DFT results

Compound	Symmetry	Functional	Result
6R-tantalum disulfide	#160	r2SCAN+rVV10	current spin polarization (I_maj − I_min)/(I_maj + I_min) 0.0 %; Fermi velocity (RMS average) 4.14 10⁵ m/s; lowest Drude plasma frequency in any crystal direction 0.53 eV; ρλ product 17.8 10⁻¹⁶ Ω m²; resistivity–mean free path product along the most favorable axis 12.0 10⁻¹⁶ Ω m²; ρ_0λ along the worst transport axis 691.0 10⁻¹⁶ Ω m²
K3TlF4	#42	r2SCAN	clamped-ion permittivity ε_∞ computed with the r2SCAN functional 2.43
K2Sn2BiAs	#31	HSE06	mean atomic volume 35.2 Å³/atom
K5Sb3	Cmcm	r2SCAN+rVV10	crystallographic density D_x 2.95 g/cm³; cohesive energy 2.17 eV/atom
ScAlSi	#63	anisotropic Eliashberg theory in PBEsol	superconducting transition temperature from anisotropic Eliashberg theory 0.0 K
AgI2Br2	#166	vdW-DF3-opt2	crystallographic density D_x 5.23 g/cm³; formation energy ΔE_cp relative to the most competing phases 31 meV/atom; N(E_F) 0.96 per eV per atom
Hf3MoTc2Ge3	#38	r2SCAN with the coupling to phonons	r2SCAN Sommerfeld coefficient 14.03 mJ/(mol K²)
CeMg2Si2-type BaPd2As2	-	r2SCAN+rVV10	formation energy per atom -0.85 eV/atom
Li2PtH3	#71	r2SCAN	e-ph-limited resistivity at room temperature, minimised over current direction 4.63 μΩ·cm; electrical resistivity anisotropy ratio (max/min) 118.41; Ziman resistivity ρ_e-ph at T = 77 K (r²SCAN) 1.01 μΩ·cm; temperature coefficient of resistivity (TCR) due to electron-phonon scattering at room temperature, calculated with r2SCAN 0.523 % per K; electron transport lifetime τ_tr at room temperature (Drude model, r2SCAN) 17.3 fs; intraband plasma energy at the r2SCAN level 5.83 eV
GaSeCl	#58	r2SCAN	m*_DOS,e 0.34 m₀; lightest principal electron mass 0.21 m₀; effective electron mass m_n* in the direction of largest mass 0.54 m₀; CB to CB+1 separation ΔE at the CBM k-point 0.58 eV; hole density-of-states effective mass 4.66 m₀; m_h* along the lightest direction 1.48 m₀
Hg2MoO4·H2O	#4	r2SCAN	net spin moment 0.00 μB/atom
MgGa2As2S4	#164	HSE06	calculated bandgap 1.56 eV